Simulation summary

- regular Si-Si bond with added O near the SiO2/Si(001) interface (model 2), 1.9 Å into the Si from interface 1: HSE06 (remark: one site in one model; not checked against measurements) binding energy (positive if bound) relative to a free O atom (charge 0 before and after) 7.25 eV, binding energy (positive if bound) relative to a free O atom (Fermi level at the VBM of Si) 7.25 eV, binding energy (positive if bound) relative to a free O atom (Fermi level at mid-gap of Si) 7.25 eV, binding energy (positive if bound) relative to a free O atom (Fermi level at the CBM of Si) 7.25 eV
- Si dangling bond (backed by two Si and one O) with added O near the interface of HfO2 on Si(001), 0.6 Å into the Si from interface 2, the lower (001) face of Si against HfO2: HISS (remark: one site in one model; the site was built around H, so may be tight; a lower structure may be missing; the passivant also bonds to other atoms; not checked against measurements) binding energy (positive if bound) relative to a free O atom (charge -1 before and after) 7.68 eV, binding energy (positive if bound) relative to a free O atom (Fermi level at the VBM of Si) 5.88 eV, binding energy (positive if bound) relative to a free O atom (Fermi level at mid-gap of Si) 7.05 eV, binding energy (positive if bound) relative to a free O atom (Fermi level at the CBM of Si) 7.68 eV